First-principles data

[PBE+U] SrVF6 [Cmme]: calculated band gap on the k-point mesh, which may exceed the true gap (0 if below 0.1 eV) = 1.75 eV
[PBE+U] Ba2Pr2Co4O11 [I4/mmm] (remark: 4f levels left out): calculated band gap on the k-point mesh, which may exceed the true gap (0 if below 0.1 eV) = 0.38 eV
[PBE+U] Mg7Mn5O12 [P3m1]: calculated band gap on the k-point mesh, which may exceed the true gap (0 if below 0.1 eV) = 2.32 eV
[DFT-PBE] HoNiPb [Pnma] (remark: 4f levels left out): calculated band gap on the k-point mesh, which may exceed the true gap (0 if below 0.1 eV) = 0.00 eV